Calculations on CdAs2 (I4122) with r2SCAN+D4 yield a rigidity modulus of 22 GPa and an E-modulus of 57 GPa. With r2SCAN, we obtain for the (3-2-12) facet of Sr3SnN3 (R-3) an E_vac − E_VBM of 2.66 eV. Calculations on CaMg14FeO16 (Pmmm) with r2SCAN+U yield an incompressibility of 161 GPa. With r2SCAN, we obtain for TaNb2Ga (Cmmm) a formation energy from the elements of -0.17 eV/atom. Calculations on SrTeO4 (P2_1/c) with r2SCAN+rVV10 yield a net magnetization of 0.00 μ_B/atom. Calculations on CuMg2InSe4 (I-42m) with r2SCAN yield a clamped-ion permittivity ε_∞ computed with the r2SCAN functional of 6.37. Calculations on Y6Se2S3 (C2/m) (spin-orbit: if heavy) with phonons alone in r2SCAN, at 300 K yield a phonon contribution to the electrical resistivity at 300 K of 51.98 uOhm cm and a r2SCAN electron mean free path at 300 K, including any spin-orbit correction of 5.6 nm. With HSE06 with independent particles, at long wavelengths, we obtain for Ca3Ti2O7 (Cmcm) (wavelength: 589) a HSE06 independent-particle refractive index in the long-wavelength limit of 2.05 and a HSE06 independent-particle birefringence in the long-wavelength limit of 0.048. Experiment gives Ca3Ti2O7 (Cmc21) a refractive index of 2.22 (at 589 nm, greatest principal value, annealed at 1200 C). Calculations on LaAs2 (P2_1/c) with HSE06 yield a computed band gap of 0.44 eV. With Ziman's formula (on r2SCAN's electron-phonon coupling, with PBEsol's spin-orbit correction), we obtain for ScHfN2 (I4_1/amd) (spin-orbit: if heavy) a relative increase in electron-phonon resistivity with temperature at 300 K in r²SCAN (spin-orbit correction included, if any) of 0.476 % per K. Calculations on Y2CoAl8 (P4/mmm) (wavelength: 633, thickness: 10) with r2SCAN yield a minimum principal-axis plasma energy ħω_p,min of 2.73 eV, an ω_p,mid/ω_p,max (principal values) of 1, a reflectance (633 nm) of 55 %, a −ε′/ε″ (633 nm) of 0.00, a CIELAB L* of 79 and an a* of -1. Calculations on HfMoSi (Pnma) with the Boltzmann equation for a metal (r2SCAN, scaled by Ziman's formula, with PBEsol's spin-orbit correction) yield a Ziman resistivity ρ_e-ph at T = 77 K (r²SCAN plus SOC correction, if any) of 5.28 uOhm cm. With r2SCAN, we obtain for Sr14Sn3As12 (R3) a volume of 29.8 Å^3/atom. Calculations on Ca2Ga (C2/m) with optB86b-vdW yield a volume of 31.7 Å^3/atom. With r2SCAN, with independent particles, we obtain for TlScS2 (P6_3/mmc) (gap: own, wavelength: 193, period: 100, width: 30, height: 150) a thin-film refractive index (n) at λ = 193 nm of 1.27 and a thin-film extinction coefficient (k) at λ = 193 nm of 2.08. Calculations on TaRu3 (Pm-3m) with r2SCAN yield a ρ_calc of 13.85 g/cm³, an energy above the lowest-energy combination of other phases of 65 meV atom⁻¹, an E_coh per atom of 6.91 eV/atom and a density of states at the Fermi level of 1.02 per eV per atom.